DFT results

isolated neutral Cs–Au diatomic system, lowest state found, φ defined by V(r) = (Z_1Z_2e²/4πε_0r)φ(r) / scalar-relativistic r²SCAN (remark: not checked against measurements) / screening function at an interatomic distance of 0.9 Å 0.00815 / screening function at an interatomic distance of 1 Å 0.00570 / screening function at an interatomic distance of 1.1 Å 0.00398 / screening function at an interatomic distance of 1.2 Å 0.00278 / screening function at an interatomic distance of 1.3 Å 0.00194 / screening function at an interatomic distance of 1.4 Å 0.00136
an isolated pair of neutral Ne and Ba atoms, lowest electronic state found, the interaction energy over the bare nuclei's repulsion / scalar-relativistic r²SCAN (remark: not checked against measurements) / screening function at an interatomic distance of 0.2 Å 0.243 / screening function at an interatomic distance of 0.25 Å 0.187 / screening function at an interatomic distance of 0.3 Å 0.149 / screening function at an interatomic distance of 0.4 Å 0.0982 / screening function at an interatomic distance of 0.45 Å 0.0797 / screening function at an interatomic distance of 0.5 Å 0.0655
isolated neutral Li–Nb diatomic system, lowest state found, φ defined by V(r) = (Z_1Z_2e²/4πε_0r)φ(r) / scalar-relativistic r²SCAN (remark: not checked against measurements) / screening function at an interatomic distance of 0.1 Å 0.478 / screening function at an interatomic distance of 0.125 Å 0.413 / screening function at an interatomic distance of 0.15 Å 0.358 / screening function at an interatomic distance of 0.2 Å 0.278 / screening function at an interatomic distance of 0.25 Å 0.225 / screening function at an interatomic distance of 0.3 Å 0.187
an isolated pair of neutral Ga and Ru atoms, lowest electronic state found, the interaction energy over the bare nuclei's repulsion / scalar-relativistic r²SCAN (remark: not checked against measurements) / screening function at an interatomic distance of 2.2 Å -0.000253
isolated neutral Mn–Bi diatomic system, lowest state found, φ defined by V(r) = (Z_1Z_2e²/4πε_0r)φ(r) / scalar-relativistic r²SCAN (remark: not checked against measurements; lacks spin-orbit coupling, which matters here) / screening function at an interatomic distance of 1.6 Å 0.000865 / screening function at an interatomic distance of 1.8 Å 0.000376 / screening function at an interatomic distance of 2 Å 0.000105 / screening function at an interatomic distance of 2.2 Å -2.88e-05 / screening function at an interatomic distance of 2.4 Å -8.66e-05
an isolated pair of neutral N and Kr atoms, lowest electronic state found, the interaction energy over the bare nuclei's repulsion / scalar-relativistic r²SCAN (remark: not checked against measurements) / screening function at an interatomic distance of 0.4 Å 0.113 / screening function at an interatomic distance of 0.45 Å 0.0921 / screening function at an interatomic distance of 0.5 Å 0.0759 / screening function at an interatomic distance of 0.6 Å 0.0536 / screening function at an interatomic distance of 0.7 Å 0.0386 / screening function at an interatomic distance of 0.8 Å 0.0271
isolated neutral H–Cl diatomic system, lowest state found, φ defined by V(r) = (Z_1Z_2e²/4πε_0r)φ(r) / scalar-relativistic r²SCAN (remark: not checked against measurements) / screening function at an interatomic distance of 0.05 Å 0.720 / screening function at an interatomic distance of 0.07 Å 0.646 / screening function at an interatomic distance of 0.1 Å 0.553 / screening function at an interatomic distance of 0.125 Å 0.488 / screening function at an interatomic distance of 0.15 Å 0.433 / screening function at an interatomic distance of 0.2 Å 0.349
isolated neutral P–Ta diatomic system, lowest state found, φ defined by V(r) = (Z_1Z_2e²/4πε_0r)φ(r) / scalar-relativistic r²SCAN (remark: not checked against measurements) / screening function at an interatomic distance of 0.25 Å 0.162 / screening function at an interatomic distance of 0.3 Å 0.123 / screening function at an interatomic distance of 0.35 Å 0.0960 / screening function at an interatomic distance of 0.4 Å 0.0762 / screening function at an interatomic distance of 0.45 Å 0.0609 / screening function at an interatomic distance of 0.5 Å 0.0487
isolated neutral K–Sb diatomic system, lowest state found, φ defined by V(r) = (Z_1Z_2e²/4πε_0r)φ(r) / scalar-relativistic r²SCAN (remark: not checked against measurements) / screening function at an interatomic distance of 0.25 Å 0.180 / screening function at an interatomic distance of 0.3 Å 0.143 / screening function at an interatomic distance of 0.35 Å 0.112 / screening function at an interatomic distance of 0.4 Å 0.0902 / screening function at an interatomic distance of 0.45 Å 0.0738 / screening function at an interatomic distance of 0.5 Å 0.0614
isolated neutral S–Tl diatomic system, lowest state found, φ defined by V(r) = (Z_1Z_2e²/4πε_0r)φ(r) / scalar-relativistic r²SCAN (remark: not checked against measurements) / screening function at an interatomic distance of 0.7 Å 0.0236 / screening function at an interatomic distance of 0.8 Å 0.0163 / screening function at an interatomic distance of 0.9 Å 0.0113
isolated neutral Se–Sb diatomic system, lowest state found, φ defined by V(r) = (Z_1Z_2e²/4πε_0r)φ(r) / scalar-relativistic r²SCAN (remark: not checked against measurements) / screening function at an interatomic distance of 1.3 Å 0.00289 / screening function at an interatomic distance of 1.4 Å 0.00203 / screening function at an interatomic distance of 1.5 Å 0.00138 / screening function at an interatomic distance of 1.6 Å 0.000881 / screening function at an interatomic distance of 1.8 Å 0.000231 / screening function at an interatomic distance of 2 Å -0.000111
an isolated pair of neutral Na and Ca atoms, lowest electronic state found, the interaction energy over the bare nuclei's repulsion / scalar-relativistic r²SCAN (remark: not checked against measurements) / screening function at an interatomic distance of 0.9 Å 0.0249 / screening function at an interatomic distance of 1 Å 0.0196 / screening function at an interatomic distance of 1.1 Å 0.0152 / screening function at an interatomic distance of 1.2 Å 0.0116 / screening function at an interatomic distance of 1.3 Å 0.00875 / screening function at an interatomic distance of 1.4 Å 0.00664